PBEsol gives the (110) surface of MnPtCuAl in F-43m (6.4 Å film) a DOS within ~0.2 eV of EF of 0.456 states/eV per atom, a spin polarization near EF of -10.59 % and a maximum atom-resolved spin moment of 3.916 μB.
LAK predicts that Ag1 Ca4 Cu3 F4 Te4 in I-42m (remark: doubtful: it includes the strain energy of another functional's geometry) has a mixing energy relative to CaCuTeF and CaAgTeF in the P4/nmm structure of 14.96 meV atom⁻¹.
PBEsol predicts that a neutral In vacancy (site 1 of 2) in Ga3 In2 P1 Sb4 in Cm (30 atoms per supercell) (remark: doubtful) has a M_tot per cell of 0.243 μB and a maximum atom-resolved spin moment of 0.026 μB.
Experimentally, bulk TaRhP (C37 (Co2Si type), Pnma) has a band gap of 0 eV (a metal, no gap). r2SCAN+D3(BJ)-ATM gives the (001) surface of TaRhP in Pnma (14.3 Å film) a calculated electronic band gap of 0.0 eV.